Calculated properties

According to DFT-PBEsol, Mg2AgAlS4 (space group I-42m) (remark: without LO-TO splitting) has a highest zone-center phonon frequency of 430 cm⁻¹. At the DFT-PBEsol level, Bi2InSbTe6 (space group Imm2) (remark: without LO-TO splitting) shows a highest zone-center phonon frequency of 128 cm⁻¹. At the PET-MAD-S 1.6+D3(BJ) (machine-learned potential) level, In2GaP2Sb (space group I-4m2) (remark: without LO-TO splitting) shows a highest zone-center phonon frequency of 331 cm⁻¹. At the DFT-PBEsol level, Sc2CuGe2 (space group C2/m) (remark: without LO-TO splitting) shows a highest zone-center phonon frequency of 270 cm⁻¹.